Computed values

Q: What does r²SCAN give for Fe2Co3 [R-3m]?
A: The heat of formation is -0.1 eV per atom.

Task: estimate the r²SCAN+D4 result for HS2O3Cl3 [P1] (no spin).
Answer: theoretical direct band gap 2.79 eV

Q: What does r²SCAN give for Ca7Ir3 [Im-3m]?
A: The V/N is 27 Å³ per atom.

Task: estimate the GGA-PBE result for Ca4Be5B2N8 [Cmm2].
Answer: V/N 11 Å³ per atom

Task: estimate the r²SCAN result for BaPd(CO3)2 [R-3].
Answer: theoretical density 4.49 g/cc, decomposition energy (negative if stable) 84 meV atom⁻¹ and atomization energy per atom 5.51 eV per atom

Task: estimate the r²SCAN+rVV10 result for Sr4As2O [I4/mmm].
Answer: theoretical density 4.52 g/cc, decomposition energy (negative if stable) -44 meV atom⁻¹ and atomization energy per atom 4.27 eV per atom

Q: What does r²SCAN give for Sr2NbMoO6 [I4/m]?
A: The theoretical density is 5.89 g/cc and the atomization energy per atom is 6.19 eV per atom.

Q: What does GGA-PBE give for Y3InN [Pm-3m]?
A: The V/N is 22 Å³ per atom.

Task: estimate the r²SCAN result for LaCdAlO4 [I4mm].
Answer: theoretical band-gap energy 2.5 eV

Q: What does HSE give for SrMg4PbSb2 [R-3m]?
A: The theoretical band-gap energy is 0.7 eV.

Q: What does HSE give for Rb2Ag3InTe4 [P42/mcm]?
A: The theoretical direct band gap is 1.36 eV.

Task: estimate the r²SCAN+rVV10 result for SrCaAs [I4/mmm].
Answer: theoretical density 3.79 g/cc, decomposition energy (negative if stable) 5 meV atom⁻¹ and atomization energy per atom 3.57 eV per atom

Q: What does r²SCAN give for Ni2CoSi [I4/mmm]?
A: The heat of formation is -0.3 eV per atom.

Q: What does r²SCAN give for LiLuOF2 [P2_1/m]?
A: The heat of formation is -3.7 eV per atom.

Task: estimate the vdW-DF-cx result for Mg(BF4)2 [P-3m1].
Answer: theoretical density 2.46 g/cc and decomposition energy (negative if stable) -29 meV atom⁻¹

Q: What does r²SCAN+U give for MnCrF6 [P2_1/c]?
A: The heat of formation is -2.9 eV per atom.

Q: What does r²SCAN+D4 give for AuTe2Cl [Cmcm]?
A: The net spin moment is 0.0 Bohr magnetons per atom.

Q: What does r²SCAN give for orthorhombic AgTaO3 [Cmcm]?
A: The theoretical density is 9.23 g/cc, the decomposition energy (negative if stable) is 0 meV atom⁻¹ and the atomization energy per atom is 6.10 eV per atom.
In the lab, AgTaO3 (perovskite type) shows a density of 9.244 g/cm³ (X-ray cell volume).

Q: What does r²SCAN give for KLi2BAs2 [I4/mmm]?
A: The theoretical density is 2.64 g/cc, the decomposition energy (negative if stable) is 102 meV atom⁻¹ and the atomization energy per atom is 3.17 eV per atom.

Q: What does r²SCAN+rVV10 give for K2IrAt6 [P4/mnc] (remark: the magnetic order is undecided)?
A: The maximum atomic magnetic moment μ_max is 0.16 μ_B, the spontaneous magnetization is 0.00 T, the Fermi-level spin polarization magnitude is 0.0 % and the magnetic energy difference ΔE = E_other − E_FM (lowest-energy other order) is 0.0 meV per magnetic atom.

Q: What does r²SCAN give for RhCuSi [Pnma]?
A: The net spin moment is 0.0 Bohr magnetons per atom.

Q: What does r²SCAN give for chalcopyrite CdGeAs2?
A: The energy liberated on incorporation of O2 is 5.30 eV per molecule and the relative mass taken up as O2 in the first step is 9.6 %.

Task: estimate the r²SCAN+rVV10 result for Zn2MnPd2O8 [C2/m].
Answer: theoretical density 6.25 g/cc, decomposition energy (negative if stable) 42 meV atom⁻¹ and atomization energy per atom 4.18 eV per atom

Task: estimate the r²SCAN result for AcTaO4 [I4_1/a].
Answer: theoretical density 8.54 g/cc, decomposition energy (negative if stable) 25 meV atom⁻¹ and atomization energy per atom 7.31 eV per atom

Task: estimate the GGA-PBE result for ullmannite-type NiSbSe.
Answer: net spin moment 0.0 Bohr magnetons per atom

Task: estimate the GGA-PBE result for BaHfN2 [P4/nmm].
Answer: heat of formation -1.3 eV per atom

Task: estimate the r²SCAN result for Cr3CoH5 [I4/mcm] (no spin).
Answer: theoretical density 6.39 g/cc, atomization energy per atom 2.58 eV per atom and density of states at the Fermi level 0.785 per eV per atom

Q: What does HSE give for RbAuF2 [I4/mcm]?
A: The theoretical direct band gap is 4.05 eV.

Task: estimate the r²SCAN result for PbLa2ReO6 [P-1].
Answer: V/N 17 Å³ per atom

Task: estimate the r²SCAN result for La2AsTe [R-3m].
Answer: K_0 63 GPa

Task: estimate the HSE result for HgSiO2 [Fd-3m].
Answer: heat of formation -1.9 eV per atom

Q: What does r²SCAN+rVV10 give for VNiSb2 [P-3m1]?
A: The net spin moment is 0.0 Bohr magnetons per atom.